{"formula": "the gas-phase reaction CH3CH(CH3)NC(CH3)NC(CH3)CH3 → CH3CHNC(CH3)NC(CH3)CH3 + CH3", "xc": "RPBE//PBE0-D3(BJ)", "remark": "not checked against measurements", "molar enthalpy of reaction at 298 K [kJ/mol]": 249.0}
{"formula": "third intermediate in the aqueous cleavage of the Si-O bond of SiF3-OSi(OH)3 (a cluster model of SiO2) by H2PO4⁻", "case": "3 further explicit waters, etchant at 1 mol/L, associative path; at this point: adduct", "xc": "B3LYP-D4/C-PCM", "d(Si–O) for the bond to the leaving group [Å]": 1.734}
{"formula": "Cl substituting for Al at the Σ3 (111)[1-10] symmetric tilt grain boundary in CsCl-type RuAl", "case": "1.62 solute atoms per nm²", "xc": "r2SCAN + Landauer transport", "remark": "this method missed its lab check on pure metals' clean boundaries; may not be converged", "added area-specific resistance vs. the undoped boundary [fΩ m²]": 0.040, "resistance–area product (RA) [fΩ m²]": 1.55, "average electron reflection coefficient [%]": 68.2, "ballistic Landauer conductance per unit area [×10¹⁵ S/m²]": 0.4413}
{"formula": "wurtzite AlN co-doped with Ca (8.33% of cation sites) and Si (8.33% of cation sites)", "case": "(0001) film, +2% biaxial strain, one Al40Ca4Si4N48 SQS, single-domain", "xc": "r2SCAN+rVV10", "clamped-ion e33 [C/m2]": -0.34, "internal-strain part of the piezoelectric stress constant e33 [C/m2]": 2.25, "elastic stiffness coefficient C33, clamped-ion contribution [GPa]": 417}
{"formula": "amorphous 3:1:2 indium-gallium-zinc oxide", "case": "O atom (of a hydroxyl; neighbours Zn at 2.07 Å (which has 4 O), In at 2.12 Å (5 O); H at 0.981 Å; 0.98 Å from the defect) at interstitial H (charge +1; as a hydroxyl; nearest metals Zn at 2.4 Å, In at 2.7 Å, In at 2.7 Å, In at 2.7 Å and Ga at 3.4 Å)", "xc": "LAK with a full core hole on r2SCAN geometries", "remark": "such values missed their lab check; a learned potential made the glass", "O K-edge XAS onset shift vs. the same atom in the defect-free structure [eV]": 2.37, "centre-of-gravity shift of the O K-edge absorption spectrum with respect to the same atom in the defect-free cell [eV]": 1.20}
{"formula": "amorphous In-Ga-Zn oxide (In:Ga:Zn = 2:1:2)", "case": "In atom (bonded to 5 O; 3.82 Å from the defect) at interstitial H (charge -1; as a hydroxyl; nearest metals In at 2.6 Å, In at 2.6 Å, Zn at 2.7 Å, Zn at 2.8 Å and Zn at 3.0 Å)", "xc": "r²SCAN", "remark": "such values missed their lab check, which had only other elements; a learned potential made the glass; it may ionize in a larger cell; metals trap two of the electrons, and in HSE06 such forms are almost never as stable as charge +1; includes a lasting rearrangement of the glass", "¹¹⁵In quadrupole coupling C_Q (eQV_zz/h) [MHz]": 231, "electric-field-gradient (EFG) asymmetry η": 0.66}
{"formula": "gaseous ZrCl2(OPh)", "case": "name: dichloro(phenoxo)zirconium", "xc": "ωB97M-V//ωB97X-D3(BJ)", "remark": "not checked against measurements", "first adiabatic ionization energy [eV]": 7.18}
{"formula": "pristine am-InGaZnO4 surface", "case": "O atom (bonded to C and Si, and to Zn of the surface) of intact adsorbed Si(OEt)4, adsorbed at an areal density of 0.86/nm²", "xc": "r2SCAN on r2SCAN+rVV10 geometries", "remark": "one small patch, and a learned potential made the glass; at best metastable, as a reacted form is lower", "ground-state Bader charge of O [e]": -1.35, "final-state Bader charge of O, including the core-hole charge [e]": -0.80, "extra electrons in the adsorbate's Bader volumes with the core hole relative to the ground state (overestimate of charge transfer)": 0.18}
{"formula": "a-SiO2 (4.1 OH/nm²)", "case": "etch step (*O)3SiF + HCOOH(g) → (*O)2SiF(OCHO) + *OH (HCOOH breaking the Si-O back bond), 1.45 nm² slab cell, reaction at the Si with starting bonds of 1.59 Å to F and 1.60, 1.61 and 1.63 Å to O, of which the 1.63 Å one is cleaved", "xc": "transition-state theory on RPBE//r2SCAN+rVV10", "remark": "r2SCAN+rVV10 missed its lab check on barriers; one patch of a glass that a learned potential made; one site of one small amorphous model; the reference surface relaxed to a lower form; the surface is metastable, as it has a lower form", "log₁₀[r(1 Torr, 250 °C)/s⁻¹] for reaction from the gas phase (r per free site)": -11.4, "log₁₀[r(1 Torr, 600 °C)/s⁻¹] for reaction from the gas phase (r per free site)": -6.6}
{"formula": "TaSi2", "sg": "P6222", "case": "Ag_Ta", "xc": "r²SCAN", "remark": "not checked against measurements", "heat of solution of silver (references: bulk Ag and bulk Ta) [eV]": 4.17}
{"formula": "TiSi2", "sg": "Fddd", "case": "Ni_i", "xc": "PBEsol on r2SCAN geometries", "remark": "not checked against measurements", "dissolution energy of Ni, referenced to bulk Ni [eV]": 0.56}
{"formula": "amorphous 2:1:1 indium-gallium-zinc oxide", "case": "O atom (bonded to 2 In, 1 Ga and 1 Zn; to 3 In and 1 Ga without the defect; 2.55 Å from the defect) at interstitial H (charge -1; as H on metal; nearest metals Zn at 1.6 Å, Zn at 1.7 Å, In at 2.6 Å, Ga at 2.9 Å and Zn at 3.2 Å)", "xc": "LAK on r2SCAN geometries", "remark": "such values missed their lab check; a learned potential made the glass; usually not the lowest form at this charge; includes a lasting rearrangement of the glass; the sign means little, as η is near 1", "¹⁷O quadrupolar coupling constant C_Q [MHz]": -1.55}